Calculated properties

Calculations on tetragonal (P4mm) KNbO₃(001) sandwiched between short-circuited V(001) electrodes (16 cation planes thick, ending in NbO2 below and KO above, bcc V strained to fit the film, abrupt single-domain model, polarized away from the top interface, at the interface that the polarization points toward) with r²SCAN+rVV10 (remark: not checked against measurements; the electrode is strained by up to 5.8%) yield an interfacial O–V contact density (O in the film, V in the electrode) of 12.7 per nm², a smallest interatomic separation between film-side O and electrode-side V of 1.96 Å, a ⟨d⟩ of O(film)–V(electrode) contacts of 1.96 Å, an interfacial Nb–V contact density (Nb in the film, V in the electrode) of 31.7 per nm², a smallest interatomic separation between film-side Nb and electrode-side V of 2.76 Å and a ⟨d⟩ of Nb(film)–V(electrode) contacts of 2.89 Å.